Computed values

r2SCAN+rVV10 run on monoclinic Hf₀.₅Zr₀.₅O₂ (P21/c) alloyed with Mg and W at 6.25% and 6.25% of the metal sites, respectively, zero stress, one Hf₁₄Zr₁₄Mg₂W₂O₆₄ special quasirandom structure (SQS) finished: W effective coordination number = 6.4, mean bond length at W sites = 1.971 angstrom, O effective coordination number = 3.3, mean bond length at O sites = 2.115 angstrom
r2SCAN+rVV10 run on monoclinic Hf₀.₅Zr₀.₅O₂ (P21/c) alloyed with Zn and W at 6.25% and 6.25% of the metal sites, respectively, zero stress, one Hf₁₄Zr₁₄Zn₂W₂O₆₄ special quasirandom structure (SQS) finished: W effective coordination number = 6.3, mean bond length at W sites = 1.966 angstrom, O effective coordination number = 3.3, mean bond length at O sites = 2.112 angstrom